Simulation summary

At the PBEsol level, Mg5STe4 [I-4m2, no. 119] shows an atomic volume of 30.8 A^3/atom.